[PBEsol on r2SCAN geometries] CoSi2 (Fm-3m, No. 225), diffusion of interstitial Mg (remark: not checked against measurements): migration barrier in all three dimensions = 2.59 eV, formation energy of the highest transition state for Mg migration, referenced to bulk Mg = 3.98 eV